Computed values

Si<sub>4</sub>GeC<sub>3</sub> (space group P-43m, No. 215) by r²SCAN (remark: doubtful: it includes the strain energy of another functional's geometry) => ΔH<sub>mix</sub> relative to SiGe (F-43m) and SiC (F-43m) 429.7 meV/atom